{"formula": "Zr2NbMo3", "sg": "R-3m", "xc": "GGA-PBEsol", "single-crystal elastic constant C33 [GPa]": 275.5, "single-crystal elastic constant C44 [GPa]": 54.99, "orientationally averaged unscreened plasma frequency [eV]": 4.843, "Drude ħω_p (ab-plane component) [eV]": 4.999, "ħω_p,c [eV]": 4.515, "⟨ρλ⟩ (orientational average) [10⁻¹⁶ Ω m²]": 11.82}
{"formula": "CdSiAs₂ (cadmium silicon arsenide)", "sg": "P-4m2, #115", "xc": "LDA", "single-crystal elastic constant C33 [GPa]": 110.2, "single-crystal elastic constant C44 [GPa]": 38.76, "νH": 0.329, "speed of sound (longitudinal, polycrystalline) [km/s]": 4.529, "transverse acoustic velocity vT in polycrystalline form [km/s]": 2.287, "Debye temperature from elastic constants [K]": 267.8}
{"formula": "Ba₂LiNTe", "sg": "P4/mmm, #123", "xc": "GGA-PBEsol", "single-crystal elastic constant C33 [GPa]": 65.43, "single-crystal elastic constant C44 [GPa]": 30.90, "νH": 0.236, "speed of sound (longitudinal, polycrystalline) [km/s]": 3.930, "transverse acoustic velocity vT in polycrystalline form [km/s]": 2.311, "Debye temperature from elastic constants [K]": 255.3}
{"formula": "Cl₆FrRu", "sg": "R-3, #148", "xc": "GGA-PBEsol", "remark": "not the ground state", "single-crystal elastic constant C33 [GPa]": 25.76, "single-crystal elastic constant C44 [GPa]": 2.63, "highest Gamma-point phonon wavenumber of the calculated cell [cm-1]": 347.3, "νH": 0.324, "speed of sound (longitudinal, polycrystalline) [km/s]": 1.941, "transverse acoustic velocity vT in polycrystalline form [km/s]": 0.990}
{"formula": "Br₂NaRb", "sg": "R-3m, #166", "xc": "BEEF-vdW", "single-crystal elastic constant C33 [GPa]": 25.92, "single-crystal elastic constant C44 [GPa]": 10.95, "νH": 0.272, "speed of sound (longitudinal, polycrystalline) [km/s]": 2.866, "transverse acoustic velocity vT in polycrystalline form [km/s]": 1.604, "Debye temperature from elastic constants [K]": 162.0}
{"formula": "Ag2ScGe", "sg": "P4/mmm", "xc": "LDA", "single-crystal elastic constant C33 [GPa]": 127.7, "single-crystal elastic constant C44 [GPa]": 38.87, "νH": 0.354, "speed of sound (longitudinal, polycrystalline) [km/s]": 4.397, "transverse acoustic velocity vT in polycrystalline form [km/s]": 2.090, "Debye temperature from elastic constants [K]": 271.6}
{"formula": "Cu₂In₃La", "sg": "P6/mmm, #191", "xc": "HSEsol", "single-crystal elastic constant C33 [GPa]": 136.3, "single-crystal elastic constant C44 [GPa]": 56.87, "νH": 0.268, "speed of sound (longitudinal, polycrystalline) [km/s]": 4.185, "transverse acoustic velocity vT in polycrystalline form [km/s]": 2.356, "Debye temperature from elastic constants [K]": 283.8}
{"formula": "Ga₃In₂N₅", "sg": "I-4m2, #119", "xc": "GGA-PBEsol", "single-crystal elastic constant C33 [GPa]": 229.3, "single-crystal elastic constant C44 [GPa]": 105.2, "νH": 0.296, "hardness (Vickers, empirical estimate) [GPa]": 11.70, "speed of sound (longitudinal, polycrystalline) [km/s]": 6.388, "transverse acoustic velocity vT in polycrystalline form [km/s]": 3.440}
{"formula": "GaP", "sg": "P42/mnm", "lab value": "GaP (F-43m): Poisson's ratio = 0.31 (single crystal), longitudinal speed of sound = 6.33 km/s, transverse speed of sound = 3.75 km/s; GaP (zincblende, F-43m): Knoop hardness = 964 kgf/mm²", "xc": "GGA-PBEsol", "single-crystal elastic constant C33 [GPa]": 165.0, "single-crystal elastic constant C44 [GPa]": 40.50, "νH": 0.292, "hardness (Vickers, empirical estimate) [GPa]": 5.673, "speed of sound (longitudinal, polycrystalline) [km/s]": 5.693, "transverse acoustic velocity vT in polycrystalline form [km/s]": 3.088}
{"formula": "Au₄GaIn₃O₈", "sg": "P-3m1, #164", "xc": "GGA-PBEsol", "single-crystal elastic constant C33 [GPa]": 368.4, "single-crystal elastic constant C44 [GPa]": 19.17, "νH": 0.381, "speed of sound (longitudinal, polycrystalline) [km/s]": 4.379, "transverse acoustic velocity vT in polycrystalline form [km/s]": 1.920, "Debye temperature from elastic constants [K]": 268.2}
{"formula": "Ag2Ru5", "sg": "I4/mmm", "xc": "GGA-PBEsol", "single-crystal elastic constant C33 [GPa]": 310.3, "single-crystal elastic constant C44 [GPa]": 110.8, "νH": 0.289, "speed of sound (longitudinal, polycrystalline) [km/s]": 5.658, "transverse acoustic velocity vT in polycrystalline form [km/s]": 3.081, "Debye temperature from elastic constants [K]": 421.6}
{"formula": "C₂Nb₄PS", "sg": "P-6m2, #187", "xc": "GGA-PBEsol", "single-crystal elastic constant C33 [GPa]": 362.2, "single-crystal elastic constant C44 [GPa]": 161.5, "νH": 0.265, "speed of sound (longitudinal, polycrystalline) [km/s]": 7.450, "transverse acoustic velocity vT in polycrystalline form [km/s]": 4.212, "Debye temperature from elastic constants [K]": 587.9}
{"formula": "Ag₄BaPd₂", "sg": "I4/mmm, #139", "xc": "GGA-PBEsol", "single-crystal elastic constant C33 [GPa]": 168.3, "single-crystal elastic constant C44 [GPa]": 29.10, "νH": 0.360}
{"formula": "As₂PbTe₄", "sg": "R-3m, #166", "xc": "optB88-vdW", "single-crystal elastic constant C33 [GPa]": 41.96, "single-crystal elastic constant C44 [GPa]": 30.30, "νH": 0.240}
{"formula": "AuMoZn", "sg": "P4mm, #99", "xc": "HSE", "single-crystal elastic constant C33 [GPa]": 202.4, "single-crystal elastic constant C44 [GPa]": 65.88, "νH": 0.359, "speed of sound (longitudinal, polycrystalline) [km/s]": 4.266, "transverse acoustic velocity vT in polycrystalline form [km/s]": 2.002, "Debye temperature from elastic constants [K]": 268.7}
{"formula": "Al₉Pt₂Sr", "sg": "P6/mmm, #191", "xc": "GGA-PBEsol", "single-crystal elastic constant C33 [GPa]": 122.0, "single-crystal elastic constant C44 [GPa]": 45.86, "νH": 0.295, "speed of sound (longitudinal, polycrystalline) [km/s]": 5.199, "transverse acoustic velocity vT in polycrystalline form [km/s]": 2.804, "Debye temperature from elastic constants [K]": 349.0}
{"formula": "Ba2AgO4", "sg": "I4/mmm", "xc": "HSE", "single-crystal elastic constant C33 [GPa]": 183.6, "single-crystal elastic constant C44 [GPa]": 40.62, "νH": 0.282, "speed of sound (longitudinal, polycrystalline) [km/s]": 5.022, "transverse acoustic velocity vT in polycrystalline form [km/s]": 2.766, "Debye temperature from elastic constants [K]": 364.0}
{"formula": "SiTaZr", "sg": "I4/mmm, #139", "xc": "HSE", "single-crystal elastic constant C33 [GPa]": 343.4, "single-crystal elastic constant C44 [GPa]": 98.74, "νH": 0.302}
{"formula": "AgNPtSr₂", "sg": "P4/mmm, #123", "xc": "HSE", "single-crystal elastic constant C33 [GPa]": 242.8, "single-crystal elastic constant C44 [GPa]": 27.38, "νH": 0.275, "speed of sound (longitudinal, polycrystalline) [km/s]": 3.931, "transverse acoustic velocity vT in polycrystalline form [km/s]": 2.190, "Debye temperature from elastic constants [K]": 256.3}
{"formula": "Al₂NbRu₄Ti", "sg": "P4/mmm, #123", "xc": "GGA-PBEsol", "single-crystal elastic constant C33 [GPa]": 386.1, "single-crystal elastic constant C44 [GPa]": 109.8, "νH": 0.299, "speed of sound (longitudinal, polycrystalline) [km/s]": 6.588, "transverse acoustic velocity vT in polycrystalline form [km/s]": 3.525, "Debye temperature from elastic constants [K]": 486.2}
{"formula": "Hf₂Sb₃Sn", "sg": "P-4m2, #115", "xc": "GGA-PBEsol", "single-crystal elastic constant C33 [GPa]": 201.7, "single-crystal elastic constant C44 [GPa]": 36.88, "νH": 0.284, "speed of sound (longitudinal, polycrystalline) [km/s]": 4.019, "transverse acoustic velocity vT in polycrystalline form [km/s]": 2.209, "Debye temperature from elastic constants [K]": 257.2}
{"formula": "Hf2InN", "sg": "P63/mmc", "xc": "HSE", "single-crystal elastic constant C33 [GPa]": 255.2, "single-crystal elastic constant C44 [GPa]": 105.5, "νH": 0.228, "speed of sound (longitudinal, polycrystalline) [km/s]": 4.940, "transverse acoustic velocity vT in polycrystalline form [km/s]": 2.933, "Debye temperature from elastic constants [K]": 377.8}
{"formula": "chalcopyrite copper gallium selenide", "case": "0.5 GPa", "lab value": "CuGaSe2 (chalcopyrite, I-42d) at ambient pressure: Debye temperature = 275 K", "xc": "r²SCAN", "single-crystal elastic constant C33 [GPa]": 100.8, "single-crystal elastic constant C44 [GPa]": 44.37, "νH": 0.304, "speed of sound (longitudinal, polycrystalline) [km/s]": 4.558, "transverse acoustic velocity vT in polycrystalline form [km/s]": 2.417, "Debye temperature from elastic constants [K]": 288.3}
{"formula": "Au₃BaGa₂", "sg": "P6/mmm, #191", "xc": "HSE", "single-crystal elastic constant C33 [GPa]": 92.00, "single-crystal elastic constant C44 [GPa]": 25.34, "νH": 0.417, "speed of sound (longitudinal, polycrystalline) [km/s]": 2.727, "transverse acoustic velocity vT in polycrystalline form [km/s]": 1.031, "Debye temperature from elastic constants [K]": 124.6}